Calculated properties

With r²SCAN, we obtain for hexagonal Bi₂Nb₃S₆ in P6₃/mcm, No. 193 a states at Fermi level with spin-orbit coupling of 0.32 per eV per atom. Calculations on monoclinic Sc₅SiTe₅ in C2/m, No. 12 with r²SCAN+rVV10 yield a states at Fermi level with spin-orbit coupling of 0.27 per eV per atom. With r²SCAN+rVV10, we obtain for trigonal TaBS in P3̄m1, No. 164 a states at Fermi level with spin-orbit coupling of 0.16 per eV per atom and a cohesive energy with spin-orbit coupling of 6.78 eV/atom. With r²SCAN, we obtain for tetragonal UCo₂P₂ in P4/nmm, No. 129 a states at Fermi level with spin-orbit coupling of 0.45 per eV per atom.